Calculated properties

formula & theory & remark & result \\
\hline
Cu$_{3}$TaSe$_{4}$(110) on a LiO(10$\bar{1}$2) substrate, fit 3 & r2SCAN+rVV10 & - & W$_{sep}$ 0.714 J m⁻²; d$_{min}$ (film–substrate) 1.89 Å; interface dipole Δ 1.53 eV \\
Cu(111)–ZnTiO$_{3}$(10$\bar{1}$4) interface & r2SCAN+rVV10 & this method failed a lab check: a work of adhesion's change between two substrates & W$_{sep}$ 1.08 J m⁻²; W$_{ad}$ (capped at 2γ_metal) 1.08 J m⁻²; wetting angle 115 ° \\
Ca$_{3}$WO$_{6}$(010)/Si(100) heterointerface, fit 4 & r2SCAN+rVV10 with HSE06 band edges & - & ΔE$_{v}$ (Ca$_{3}$WO$_{6}$ relative to Si) -4.05 eV; ΔE$_{c}$ (Ca$_{3}$WO$_{6}$ relative to Si) -0.542 eV \\
monolayer CH stacked on monolayer Mo$_{x}$W$_{1-x}$Te$_{2}$ (x = 0.25) & r2SCAN+rVV10 with HSE06 band edges & - & ΔE$_{c}$ (CH relative to Mo$_{0.25}$W$_{0.75}$Te$_{2}$) 2.51 eV \\